Compound & Case & Theory & Remark & Result \\
\hline
unsupported (100) film of bct (P42/mnm) GaN, 6 cation layers thick & indices based on a 5.5 × 5.5 × 3.2 Å unit cell, 2×1 supercell, coverage of 4 H$_2$O per 35 Å² on each side & r2SCAN+rVV10 & not checked against measurements & cation layer 1–2 spacing (surface layer = 1, avg. of both sides) 2.734 angstrom; cation layer 2–3 spacing (surface layer = 1, avg. of both sides) 2.713 angstrom; cation layer 3–4 spacing (surface layer = 1, avg. of both sides) 2.723 angstrom \\
a free-standing (110) film of 10 cation layers cut from rock salt (Fm-3m) AlN & 2×2 cell, with 2 HF taken up on each face per 46 Å² cell & r2SCAN+rVV10 & not checked against measurements & cation layer 1–2 spacing (surface layer = 1, avg. of both sides) 1.276 angstrom; cation layer 2–3 spacing (surface layer = 1, avg. of both sides) 1.507 angstrom; cation layer 3–4 spacing (surface layer = 1, avg. of both sides) 1.389 angstrom; cation layer 4–5 spacing (surface layer = 1, avg. of both sides) 1.446 angstrom; cation layer 5–6 spacing (surface layer = 1, avg. of both sides) 1.409 angstrom \\
substrate-free Hf$_{0.5}$Zr$_{0.5}$O$_2$ film with a thickness of 8 cation layers, cut parallel to the (101) plane of the polar Pca21 crystal & c as the polar axis, Hf layers alternating with Zr layers, each surface carrying 3 adsorbed HCl per 37 Å² & r2SCAN+rVV10 & not checked against measurements; it may have no barrier to the lower form; only metastable & cation interlayer distance d_1,2, counted from the positive polar face 1.872 angstrom; cation interlayer distance d_2,3, counted from the positive polar face 2.119 angstrom; cation interlayer distance d_3,4, counted from the positive polar face 1.683 angstrom; cation interlayer distance d_4,5, counted from the positive polar face 1.865 angstrom; cation interlayer distance d_5,6, counted from the positive polar face 1.834 angstrom; cation interlayer distance d_6,7, counted from the positive polar face 1.838 angstrom \\